Calculated properties

Within r²SCAN, Ag2VCrO4 (space group P2/c) is found to have a magnetic moment of 0.00 Bohr magnetons per atom.

Within GGA-PBEsol, TiSnSi2O8 (space group P-4m2) (remark: doubtful) is found to have a m_h* (harmonic average over directions) of 2.032 m_e.